First-principles data

crystal, case, functional, remark, O 1s BE shift (initial state only) vs. mean O BE of the defect-free film [eV], initial-state oxygen 1s core-electron binding energy minus that of the same atom without the defect [eV]
low-density a-InGaZnO4 model with ρ = 5.53 g·cm⁻³, "O atom (bonded to 1 In and 2 Ga; 2.11 Å from the defect) at interstitial H (charge +1; as a hydroxyl; nearest metals In at 2.6 Å, In at 2.6 Å, Zn at 2.8 Å, Ga at 3.0 Å and Ga at 3.0 Å)", r²SCAN, "not checked against measurements; a learned potential made the glass; without the cell's charged background, about 0.2 eV higher per unit of positive charge; with the core hole its sign may differ", 0.22, 0.30